Simulation summary

[ωB97M-V//r2SCAN+rVV10] MoF6 adsorbed on hydroxylated α-Al2O3(0001), with 15.3 bridging OH per nm², coverage 0.73 per nm², intact (remark: not checked against measurements; a bond of the surface opens): ΔE_ads (negative means binding) = -0.67 eV
[r2SCAN] ZnS (F-43m), antiphase boundary on (110), after sliding sideways from the ideal structure, under 2% tensile biaxial strain in the plane: excess volume per unit fault area, ΔV/A = 0.146 Å
[DD-PBE0 on HSE06 geometries] 4H-SiC, O in an interstitial position complexed with an As dopant on a Si site, 4H polytype, charge 0, spin 1/2, on the quasi-cubic site of Si, about C1 symmetry, nucleus: C with 4 Si at 1.88 to 1.90 Å, 3.52 Å from the atom with the most spin (remark: this charge is never the stable one; probably depends on the cell's size): carbon-13 contact hyperfine coupling = 35.5 MHz, dipolar ¹³C hyperfine coupling constant T (A∥ = a_iso + 2T) = 0.25 MHz, net unpaired spin inside the atomic Voronoi polyhedron = 0.007 electrons
[rev-vdW-DF2//r2SCAN+rVV10] clean (001) surface of C54-TiSi2, reaction RuCp2 → C10H9Ru* + H* (by C-H scission, with further changes of bonds; RuCp2 = bis(cyclopentadienyl)ruthenium), cell footprint 1.57 nm² (remark: not checked against measurements; other bonds change too; the slab has a lower form): reaction energy to the adsorbed products relative to the separated reactants (annealed surface) = -2.94 eV
[r2SCAN + Boltzmann transport with a constant mean free path] D024 Pt3Ti, structure optimized with r2SCAN (remark: this method missed its lab check): ordinary Hall coefficient for B ∥ a and ω_cτ ≪ 1 at 295 K (R_H < 0 for electrons) = 2.94 ×10⁻¹⁰ m³/C, initial slope dρ_H/dB of the ordinary Hall resistivity at 295 K for B ∥ c (negative if electron-like) = 74.9 ×10⁻¹⁰ m³/C, ordinary R_H at 295 K (low-field limit, directional average, negative if electron-like) = 26.9 ×10⁻¹⁰ m³/C
[transition-state theory on RPBE with r2SCAN+rVV10's prefactor] single adsorbed molybdenum atom on (100)-oriented copper strained 3% in biaxial tension (remark: not checked against measurements): k_hop per path along the easiest direction (T = 25 °C) = 12000 s⁻¹, k_hop per path along the easiest direction (T = 100 °C) = 560000 s⁻¹, k_hop per path along the easiest direction (T = 250 °C) = 4.7e+07 s⁻¹, k_hop per path along the easiest direction (T = 400 °C) = 5.4e+08 s⁻¹
[r2SCAN] indium zinc oxide (amorphous, 5 In per 1 Zn), O atom (bonded to 4 In; 4.00 Å from the defect) at an O vacancy (charge 0; the missing O was bonded to 3 In; nearest metals In at 1.9 Å, In at 2.5 Å, In at 2.5 Å, In at 3.1 Å and In at 3.3 Å) (remark: not checked against measurements; a learned potential made the glass; it may ionize in a larger cell; with the core hole its sign may differ): initial-state ΔBE(O 1s) vs. the O mean in the defect-free film = 0.70 eV, O 1s binding energy shift without final-state effects, relative to the same atom in the absence of the defect = 0.06 eV
[r2SCAN] m-phase HfO2 (P21/c) containing lutetium at 12.5% and niobium at 12.5% of all cations, zero stress, one Hf24Lu4Nb4O64 special quasirandom structure (SQS) (remark: not checked against measurements): shortest lattice parameter of the pseudocubic cell = 5.119 Å, middle pseudocubic lattice parameter = 5.191 Å, pseudocubic long-axis length = 5.302 Å
[LAK on r2SCAN geometries] amorphous InGaZnO_x (In/Ga/Zn molar ratio 2/1/3), O atom (bonded to 2 In and 2 Zn; 2.41 Å from the defect) at interstitial H (charge -1; as H on metal; nearest metals Zn at 1.6 Å, Zn at 1.9 Å, Zn at 2.1 Å, Zn at 2.3 Å and Zn at 3.0 Å) (remark: such values missed their lab check; a learned potential made the glass; usually not the lowest form at this charge; the sign means little, as η is near 1): nuclear quadrupole coupling constant C_Q of ¹⁷O = -2.96 MHz
[PBEsol + Landauer transport] the Σ25 (534)[11-2] symmetric tilt grain boundary in bcc Nb (remark: the same calculation in r2SCAN missed its lab check; may depend on the cell's size; the boundary changed form in its last relaxation): ASR (area-specific resistance) = 0.575 fΩ m², mean electron reflection probability = 52.1 %, Landauer conductance per unit cross-sectional area = 0.9055 ×10¹⁵ S/m²
[DD-PBE0 + transition-state theory with r2SCAN prefactors] an O vacancy in amorphous In-Ga oxide (In:Ga = 1:5), 180-atom sample no. 5 (remark: a learned potential made the glass; not checked against measurements): defect diffusivity at 100 °C in charge state +2, as log10(D in cm²/s) = -21.9, defect diffusivity at 200 °C in charge state +2, as log10(D in cm²/s) = -17.4, defect diffusivity at 300 °C in charge state +2, as log10(D in cm²/s) = -14.5, defect diffusivity at 400 °C in charge state +2, as log10(D in cm²/s) = -12.6
[r2SCAN] zinc-blende SiGe, Cd dopant on a Si site, ordered alloy, ground-state structure in each charge state (remark: the spin is unsure; not checked against measurements): (−/0) charge transition level above the VBM = 0.17 eV, shift per unit pressure of the (0/-1) defect level measured from the valence band edge, E_T − E_V = -1 meV/GPa, d[E_C − ε(0/-1)]/dP = -16 meV/GPa
[r2SCAN+rVV10] a free-standing (110) film of 8 cation layers cut from polar orthorhombic (Pca21) HfO2, polar axis c, with 1 H2O taken up on each face per 36 Å² cell (remark: this method missed its lab check): surface formation energy (mean of both faces, relative to the crystal and free H2O at 0 K) = 1.02 J/m2, ΔE per adsorbed H2O with respect to the clean film (negative when adsorption is favored) = -2.396 eV
[RPBE//rev-vdW-DF2] *Ta(C2H5)Cl4 → *Ta(C2H4)Cl4 + *H on Al3Ta(110) (Al-terminated) (remark: the barrier may be too low, as DFT didn't follow the whole path): forward barrier E_a,fwd, referenced to the adsorbed reactant = 0.81 eV
[r2SCAN-D4//ωB97X-D3(BJ)] dissociative electron capture by gaseous AlCl(AsH3) to give Al(AsH3) + Cl⁻ (remark: not checked against measurements): reaction threshold energy from thermochemistry at 0 K = 1.34 eV
[PBEsol] Mo (Im-3m), solute Co on the (110) surface, stepped (5 4 -1) surface without reconstruction, 11.5 Å terraces, steps parallel to [1-11], one first-layer Mo at the bottom of the step replaced by Co every 8.1 Å along the step (remark: converged only to about 0.04 eV): work-function shift Δφ with respect to the clean surface = -0.01 eV
[r2SCAN ΔSCF] alpha-quartz SiO2, O monovacancy complexed with a Sn dopant on a Si site, charge +2, atom: O with 3 Si at 1.77 to 1.84 Å, 1.8 Å from the defect (remark: such values missed their lab check): final-state term of the O 1s CLS (referenced to the defect-free bulk) = -0.43 eV
[r2SCAN] ZnTe (F-43m), Mg on Zn's site at the intrinsic stacking fault on (111), charge state 0: Bader charge of Mg at the site nearest the fault plane = 1.60 e, nearest-neighbor distance of Mg on the site nearest the fault plane = 2.761 Å, Q_Bader(Mg), far from the fault = 1.60 e, shortest bond length of Mg in the bulk-like region away from the fault = 2.756 Å, relaxation volume far from the fault = 10.0 Å^3
[r2SCAN+rVV10] Ir adatom on free-standing O-doped 1H-MoTe2 monolayer (one upper-face Te replaced by O) (remark: not checked against measurements; may not be converged; a trap on the path costs more to leave; from below, a trap on the path costs more to leave): E_b(top→bottom) through the sheet, referenced to the landing site = 0.36 eV, penetration barrier from below, relative to the landing site = 0.13 eV
[LAK ΔSCF on r2SCAN geometries] amorphous In-Ga-Zn oxide (In:Ga:Zn = 3:1:2), O atom (of a hydroxyl; neighbours Zn at 1.97 Å (which has 5 O), In at 2.31 Å (5 O), In at 2.34 Å (5 O); H at 0.998 Å; 1.0 Å from the defect) at interstitial H (charge +1; as a hydroxyl; nearest metals Zn at 2.3 Å, Zn at 2.3 Å, In at 2.6 Å, In at 2.9 Å and In at 3.0 Å) (remark: a learned potential made the glass; without the cell's charged background, about 0.2 eV higher per unit of positive charge): O 1s core-level binding energy shift relative to the O average in the defect-free film = 1.61 eV
[CCSD(T)//PBE0-D3(BJ)] the gas-phase reaction Sn(OH)3 → Sn(OH)2 + OH (remark: not checked against measurements): BDE at 298 K = 165.7 kJ mol⁻¹
[scalar-relativistic r2SCAN] an isolated pair of neutral Be and Kr atoms, lowest electronic state found, the interaction energy over the bare nuclei's repulsion (remark: not checked against measurements): screening function Φ(R = 1.4 Å) = 0.00615, screening function Φ(R = 1.5 Å) = 0.00466, screening function Φ(R = 1.6 Å) = 0.00360, screening function Φ(R = 1.8 Å) = 0.00230, screening function Φ(R = 2 Å) = 0.00157, screening function Φ(R = 2.2 Å) = 0.00111
[harmonic transition-state theory on RPBE//rev-vdW-DF2] reaction Al(CH3CH(CH2)CH3)2(dmap)* → Al(CH3CH(CH2)CH3)(dmap)* + CH3CH(CH2)CH3* on Al/Ni-terminated NiAl(110), dmap: 1-dimethylamino-2-propoxide: log10 k_b (s⁻¹ per site, unit coverages) at 300 °C = 5.3, log10 of the reactive uptake coefficient per gas-surface collision at T = 300 °C = -15.3
[ωB97M-V/SMD//B3LYP-D4 with no outer waters] aqueous conversion of [Co(H2O)6]²⁺ (octahedral, quartet) to [Co(H2O)5]²⁺ (trigonal bipyramidal, quartet), any H2O consumed or released counted as liquid water (remark: not checked against measurements): ΔG⦵ at 25 °C = 27.5 kJ mol⁻¹
[B3LYP-D4/C-PCM with 12 explicit outer waters] aqueous species MoO2(C6H6O7)(OH)⁻, octahedral, singlet, ligand bound by 1 alcohol O and 2 carboxyl O, protonated at carboxyl O ×2; ligand, in any protonation state: citrate: mean bond length from Mo to the ligand's alcohol O = 1.966 Å, ⟨r(Mo–O_carboxyl)⟩ = 2.292 Å, mean Mo–O(oxido) bond length = 1.714 Å, Mo–O(H) bond length (avg.) = 1.921 Å, n_HB donated to outer-shell waters = 2, number of hydrogen bonds accepted from outer-sphere water molecules = 7
[HSE06 on r2SCAN+rVV10 geometries] monoclinic (P21/c) HfO2 with Sc on 3.12% of the cation sites and F on 1.56% of the anion sites, stress-free, one quasi-random Hf31ScO63F cell (remark: not checked against measurements): theoretical E_g (counting any defect levels) = 5.72 eV
[ωB97M-V/SMD//B3LYP-D4 with no outer waters and a literature proton hydration energy] acid dissociation equilibrium C3H4N2 ⇌ H⁺ + C3H3N2⁻ in aqueous solution, ligand, in any protonation state: imidazole (remark: this method missed its lab check; the method's mean absolute error on like measurements is 3.0 log units): dissociation constant (pKa, 25 °C) = 16.7, standard reaction free energy ΔG° at 25 °C = 95.4 kJ mol⁻¹
[harmonic transition-state theory on optB88-vdW//rev-vdW-DF2] the reaction SiBr3N(CH3)2* → N(CH3)2* + SiBr3* on Si-terminated TiSi(210) (axes b < c < a) (remark: the same calculation in rev-vdW-DF2 missed its lab check on barriers): log10(k_f/s⁻¹) at 200 °C = 0.7, log10(k_f/s⁻¹) at 300 °C = 2.7, log10(k_f/s⁻¹) at 400 °C = 4.2, log10 k_b (s⁻¹ per site, unit coverages) at 300 °C = -7.0, log10 of the reactive uptake coefficient per gas-surface collision at T = 300 °C = -5.4
[r2SCAN] β-Si3N4, Zr dopant on a Si site, M_tot = 0 μ_B at q = 0, M_tot = 1 μ_B at q = -1 (remark: such values missed their lab check): relaxation energy in charge state 0, from the equilibrium geometry of charge state -1 = 0.93 eV, Huang–Rhys factor S for relaxation in charge state 0 from the geometry of charge state -1 = 18, effective phonon frequency ħΩ for charge state 0 in the 0/-1 configuration coordinate diagram = 43 meV, relaxation energy in charge state -1, from the equilibrium geometry of charge state 0 = 0.78 eV, Huang–Rhys factor S for relaxation in charge state -1 from the geometry of charge state 0 = 16, effective phonon frequency ħΩ for charge state -1 in the 0/-1 configuration coordinate diagram = 40 meV
[r2SCAN] bixbyite In2O3, C dopant on an O site complexed with an Al dopant on an In site, ground-state configuration in each charge state (remark: not checked against measurements): lowest principal value of the defect elastic dipole, q = +2, Fermi energy at the valence-band maximum (expansion positive) = 9.8 eV, intermediate principal value of the force dipole tensor (elastic dipole, positive for dilation of the crystal) in the +2 charge state, E_F at the valence band top = 15.0 eV, largest principal elastic dipole component, q = +2, Fermi level referenced to and set at the VBM (positive sign for lattice dilation) = 23.6 eV
[TASK on r2SCAN+rVV10 geometries] wurtzite Al0.67Sc0.33N(0001) film sandwiched between two Al(111) electrodes under short-circuit boundary conditions, 8 cation planes thick, ordered alloy with zigzag chains of the rarer cation, fcc Al strained to fit the film, abrupt single-domain model, with 1/3 N removed for each outermost cation at its top interface, at the top electrode (remark: the same calculation in r2SCAN+rVV10 missed its lab check; an electrode reconstructed; includes any change in the interface's bonding): change in electron Schottky barrier height on polarization reversal (P away from minus toward the electrode) = 0.28 eV
[PBE0-D3(BJ)] gaseous HfCl2(OH)2: R(Hf-Cl), central atom-ligand = 2.341 Å, R(Hf-O), central atom-ligand = 1.886 Å, q(Hf) of the central atom, IAO = 1.46 e, Bader charge of the central Hf atom = 2.60 e